Calculated properties

alpha-quartz SiO2 in No. 154, B_Si–As_Si pair, charge -1, spin 1/2, about C1 symmetry, nucleus: O with 1 Si at 1.61 Å and 1 As at 1.76 Å, 1.76 Å from the atom with the most spin
functional: hybrid DFT (HSE06)
remark: this charge is never the stable one
site-projected net spin of p character (PAW sphere): 0.020 electrons